The (101) surface of LaFeSi (P4/nmm) (10.5 Å film) was studied in PBEsol (remark: doubtful), where its density of states within about 0.2 eV of the Fermi level equals 0.958 states/eV per atom.

Within PBE, a (110)-oriented RuCuAl2 surface (#123) (4.3 Å thin film) is found to have a density of states within about 0.2 eV of the Fermi level of 0.629 states/eV per atom.